Calculated properties

[DFT-r2SCAN] Ir [Fm-3m], cleavage through a sheet of Ni on Ir sites in the (111) plane, 3.91 Ni per nm² or 1 per 4 primitive cells of the plane, neutral cell, cut between atomic planes 2.22 Å apart, with Ni on the relaxed surface after cleaving (remark: r2SCAN probably overstates the clean faces' magnetism): QTAIM atomic charge q(Ni) = 0.40 e, closest Ni-Ir contact = 2.674 Å, vertical position of Ni with respect to the outermost host atom (positive outward) = 0.02 Å, magnetic moment on the Ni atom = 1.00 μB